We ran optB86b-vdW on r2SCAN geometries on osmium diffusion via vacancies in Mo₃Al (space group Pm-3n) (on Mo's site, paired with a vacancy of Mo, rich limits set by the pure elements or spontaneous vacancies, ignoring other compounds) (remark: the same calculation in r2SCAN missed its lab check; an upper bound; diffusion in real samples may be far faster) and found that its Mo-rich activation energy for diffusion via equilibrium vacancies is 6.20 eV and its Al-rich activation energy for diffusion via equilibrium vacancies is 5.90 eV.
We ran ωB97X-D3(BJ) on an intermediate of the gas-phase ligand exchange MoCp2Cl2 + Al(CH3)3 → Mo(CH3)Cp2Cl + Al(CH3)2Cl (singlet, whose only reacting bonds are the old Al-C and the new Al-Cl, off the path) (remark: spin-contaminated) and found that its molybdenum–chlorine distance for the bond that the reaction cleaves is 4.72 Å, its bond order (Mayer) of the Mo–Cl bond broken on going from reactants to products is 0.00, its aluminum–carbon distance for the bond that the reaction cleaves is 2.01 Å, its bond order (Mayer) of the Al–C bond broken on going from reactants to products is 0.91, its Mo-C bond distance (bond that forms during the reaction) is 4.71 Å and its Mayer bond order of the new Mo–C bond made by the reaction is 0.00.
We ran r2SCAN+rVV10 on the band of the umbrella of CH3 bonded to N (mixed with the antisymmetric deformation of CH3 bonded to Si; 2 modes per cell) at the reacting site after the step SiMe3(NMe2) → SiMe3* + NMe2* on bare (100) surface of MgO (1.4 nm² cell) (remark: such values missed their lab check in r2SCAN+rVV10; the product may have lower forms) and found that its intensity-weighted mean harmonic frequency is 1424 1/cm and its harmonic vibrational frequency upon H-to-D isotopic substitution is 1134 1/cm.
When a B atom (bonded to 3 F, and to O of the surface) of intact adsorbed BF3 on aminated monoclinic HfO₂(001) with 3.8 × 10¹⁴ cm⁻² bridging NH₂ and 3.8 × 10¹⁴ cm⁻² bridging OH (coverage 0.95 per nm²) is calculated with PBEsol ΔSCF on r2SCAN+rVV10 geometries (remark: its lab check passed, but had no case like this; the surface is metastable, as it has a lower form), the B 1s core ionization energy (relative to the vacuum level of the surface with no adsorbate, calibrated using one experimental peak) is 198.41 eV.
We ran r2SCAN+rVV10 on the reaction Si-O + HCl → Si-Cl + H-O of one molecule with one Si-O bond in amorphous Hf2Si2O5N2 (at one 1.67 Å bond picked as typical, with the attacked Si bonded to 2 O and 2 N, and the leaving O to 2 Si at an angle of 129° to the bond, in the product) (remark: a learned potential made the glass; other bonds change too) and found that its partial charge of the attacked silicon from Bader analysis is 3.06 e, its Bader effective charge of the departing O atom is -1.48 e, its atoms-in-molecules (AIM) net charge of the molecule's chlorine is -0.76 e and its Bader charge on the transferred H atom is 0.64 e.
When Pᵢ diffusion in TiSi (space group Pnma) is calculated with RPBE on rescaled r2SCAN geometries (remark: not checked against measurements), the [010] migration barrier ΔE_mig without zero-point vibrational energy (ZPVE) is 1.40 eV and the diffusion barrier along [010] with r2SCAN zero-point correction is 1.39 eV.
When the reconstructed clean β-Si₃N₄(0001) surface after adsorption of 6.0 HF molecules per nm² (1.50 nm² cell) is calculated with r2SCAN+rVV10 (remark: a rebuilt layer, which a real surface needn't reach), the number of back bonds broken in the simulation cell is 9.
When a Mo_C center in diamond (C) (charge +1, spin 1/2, about C2v symmetry, nucleus: C with 4 C at 1.50 to 1.56 Å, 2.57 Å from the atom with the most spin, mean of 4 alike) is calculated with r2SCAN on HSE06 geometries (remark: in a test radical the isotropic part was over 25% off the all-electron value), the carbon-13 contact hyperfine coupling is 31.7 MHz and the ¹³C anisotropic hyperfine parameter b (A∥ = a + 2b) is 2.59 MHz.
We ran RPBE + transition-state theory with a kT/h prefactor on near-interface Ge dangling bond (back bonds: 2 Ge, 1 O) in HfO₂ on Ge(001) (0.4 Å into the Ge from interface 2, the lower (001) face of Ge against HfO2, total charge 0, reaction: Ge-H → H in one of that atom's back bonds) (remark: one path at one site in one model; not checked against measurements) and found that its log10 of the ZPE-corrected forward rate constant in s⁻¹ at 125 °C is -1.7, its log10 of the ZPE-corrected forward rate constant in s⁻¹ at 400 °C is 4.5, its zero-point-corrected log10 of the reverse reaction rate in s⁻¹ at 125 °C is 6.7 and its zero-point-corrected log10 of the reverse reaction rate in s⁻¹ at 400 °C is 9.4.
When the etch step ClF(g) → Cl (on the site's own Si) + F (on the site's own Si), with the surface's Si-Si (the named bond) and Si-F parted, and Si-F formed (the first reaction of ClF near the Si-Si back bond of (*Si)3SiF) on Si(111) covered by 1 ML F (one per top Si atom) (1.15 nm² cell) is calculated with RPBE//r2SCAN+rVV10 (remark: r2SCAN+rVV10 missed its lab check on barriers; another bond may react more easily), the intrinsic activation energy (relative to the adsorbed reactant) is 0.54 eV, the E_TS − E_separated reactants is 0.82 eV, the reverse reaction barrier is 3.53 eV and the largest cumulative energy rise between any state and a later one on the reaction pathway is 0.82 eV.
We ran PBE0-D3(BJ)/SMD//B3LYP-D4 on the Zn(OH)(H₂O)₂-OZn(OH)(H₂O)₂ + H₂PO₄⁻ reaction in water (Zn-O cleavage, cluster model of In, Ga, Zn or Sn oxide, e.g. IGZO, ITO) (3 further explicit waters, etchant at 1 mol/L, a path on which the metal first binds the new group) (remark: this method missed its lab check; the change with temperature is unreliable; the metal has fewer neighbors than in many solids, so may react far more easily than its film; the metal may hold too few waters; ωB97M-V's barriers on metals are below measured ones; forms with a further bridge, which can be much lower, were left out) and found that its base-10 logarithm of the per-bond Eyring rate in s⁻¹ at 80 °C and an etchant concentration of 1 mol L⁻¹ is 9.8 and its base-10 logarithm of the per-bond Eyring rate in s⁻¹ at 160 °C and an etchant concentration of 1 mol L⁻¹ is 10.4.
When La on Zr's site next to Y on Zr's site in ZrSiO4 (space group I41/amd) (charge 0, spin 1, about C1 symmetry, nucleus: O with 1 Si at 1.60 Å, 1 Y at 2.29 Å and 1 La at 2.40 Å, 5.61 Å from the atom with the most spin) is calculated with HSE06 (remark: the defect's images may have set the spin's place), the ¹⁷O A_iso is -9.35 MHz, the electron–nuclear dipolar coupling constant T for ¹⁷O (A∥ = A_iso + 2T) is -29.5 MHz, the electric quadrupole interaction constant eQV_zz/h of O-17 is -6.30 MHz, the quadrupolar asymmetry parameter η_Q is 0.81, the N↑ − N↓ in the atom's Voronoi cell is 0.354 electrons and the s-orbital spin population in the atom's PAW sphere is 0.005 electrons.
When Ti on Hf's site in HfZrO4 (space group Pc) (net spin 1 μB at charge -1 and 2 μB at charge -2) is calculated with r2SCAN + one-dimensional multiphonon theory with HSE06 coupling (remark: such values missed their lab check badly, and real capture can be far faster), the electron capture cross section by direct multiphonon emission at 300 K for the defect in charge state -1 is 1.1e-17 cm².
We ran harmonic transition-state theory on RPBE//rev-vdW-DF2 on the reaction TiI4* → TiI3* + I* on Si-terminated C54-TiSi2(111) precovered with 8.8 CH3 per nm² (1.36 nm² cell) (remark: the surface itself rearranges; the layer rearranges into a higher form than its reference, and a lower one may exist; may include a further rebuilding of the surface; may be too fast, as any rise to the separated fragments isn't counted) and found that its base-10 logarithm of the reaction probability per incident gas molecule at 300 °C, if not blocked by the layer is -26.3.
We ran r2SCAN on a Ga atom (bonded to 4 O; 2.55 Å from the defect) at interstitial H (charge -1; as H on metal; nearest metals In at 1.7 Å, Ga at 1.8 Å, Ga at 2.5 Å, Zn at 3.1 Å and Ga at 3.4 Å) in amorphous indium gallium zinc oxide with an atomic ratio of In:Ga:Zn = 1:2:1 (remark: not checked against measurements; a learned potential made the glass; usually not the lowest form at this charge; includes a lasting rearrangement of the glass; without the cell's charged background, about 0.2 eV higher per unit of positive charge; with the core hole its sign may differ) and found that its Ga 1s BE shift (initial state only) vs. mean Ga BE of the defect-free film is -0.12 eV and its Ga 1s binding energy shift in the initial-state approximation, relative to the same atom without the defect is -0.31 eV.
We ran ωB97M-V//r2SCAN+rVV10 on the ligand transfer F* + B(CH3)3 → CH3* + BF(CH3)2, which hands CH3 to a top Al atom (originally bonded to 3 O and 3 F) on fluorinated alpha-Al₂O₃(0001), 15.3 F/nm² (1.37 nm² cell) (remark: not checked against measurements; a surface atom is also pulled from its site) and found that its reaction energy before product desorption, relative to the separated reactants is 1.91 eV.
We ran r2SCAN+rVV10 on r2SCAN geometries on an extra Ag atom in amorphous Si4O5N2 (mean over cells' lowest sites) (remark: not checked against measurements; a learned potential made the glass; charge or spin leaves the guest in some cells; inside a band) and found that its (2+/+) defect level above the top of the valence band is -0.66 eV.
When an O atom (bonded to 1 Ga and 2 Zn; 3.11 Å from the defect) at interstitial H (charge -1; as a hydroxyl; nearest metals Ga at 2.3 Å, Zn at 2.6 Å, Zn at 2.7 Å, Ga at 2.7 Å and Ga at 3.4 Å) in amorphous gallium zinc oxide with an atomic Ga:Zn ratio of 1:5 is calculated with LAK on r2SCAN geometries (remark: such values missed their lab check; a learned potential made the glass; metals trap two of the electrons, and in HSE06 such forms are almost never as stable as charge +1), the C_Q (e²qQ/h) of ¹⁷O is 5.15 MHz.
When CH₃CH₂I(ads) on O-precovered Ru(0001) with an O areal density of 9.8 × 10^14 cm⁻² (1.02 nm² cell) is calculated with rev-vdW-DF2, the net Bader charge of the adsorbate is 0.32 e, the ΔΦ_ads is -1.20 eV and the highest-frequency harmonic mode of the adsorbate is 3079 1/cm.
When an extra Be atom in organosilicate glass (SiCOH) with CH2 as a quarter of its bridges (charge +1, Fermi level at mid-gap, mean over cells' lowest sites) is calculated with PBEsol on r2SCAN geometries (remark: not checked against measurements; the glass is a bond-switching model), the formation energy in the Be-rich limit (bulk Be reference) is 2.17 eV and the solution energy (atomic Be reference) is -1.81 eV.
We ran r2SCAN + transition-state theory on interstitial H in amorphous In-Al-Zn oxide (In:Al:Zn = 3:1:2) (mean over samples) (remark: a learned potential made the glass; the activation energy is too high, to judge by measurements on In-Ga-Zn oxides) and found that its E_a of defect diffusion in charge state +1, 100–400 °C is 1.26 eV.
When an O atom (bonded to 2 Ga and 1 Zn; 2.98 Å from the defect) at two interstitial H from a split H2 (charge 0; as one H on metal and a hydroxyl; the metals nearest to either H are In at 1.7 Å, Zn at 2.5 Å, Ga at 2.6 Å, In at 2.6 Å and Ga at 3.0 Å) in amorphous indium gallium zinc oxide with an atomic ratio of In:Ga:Zn = 2:1:1 is calculated with r2SCAN (remark: not checked against measurements; a learned potential made the glass; the structure isn't a minimum in HSE06; with the core hole its sign may differ), the O 1s BE shift (initial state only) vs. mean O BE of the defect-free film is 0.32 eV and the O 1s binding energy shift in the initial-state approximation, relative to the same atom without the defect is -0.05 eV.
We ran transition-state theory on rev-vdW-DF2 with r2SCAN+rVV10's prefactor on W₁ on 1.5% biaxially strained (tensile) monolayer WSe₂ (remark: the same calculation in r2SCAN+rVV10 missed its lab check on barriers; a closer site of lower spin may have been missed; the adatom is metastable, as it's lower once it enters or rearranges the surface) and found that its surface-diffusion hop rate per path, lowest-barrier direction, 25 °C is 2.9e+06 s⁻¹, its surface-diffusion hop rate per path, lowest-barrier direction, 100 °C is 5.2e+07 s⁻¹, its surface-diffusion hop rate per path, lowest-barrier direction, 250 °C is 1.4e+09 s⁻¹ and its surface-diffusion hop rate per path, lowest-barrier direction, 400 °C is 8.7e+09 s⁻¹.
We ran LDA on r2SCAN+rVV10 geometries on a free-standing (-111) film of 6 cation layers cut from monoclinic (P21/c) Hf0.5Zr0.5O2 (Hf and Zr in alternate planes, with 2 H2O taken up on each face, doped with 1 Ti for Hf per 44 Å² cell, dopants in the second cation layer at the face with the higher vacuum level before doping) (remark: not checked against measurements) and found that its dopant solution energy (rutile TiO₂ consumed, monoclinic HfO₂ formed) is 0.314 eV per Ti.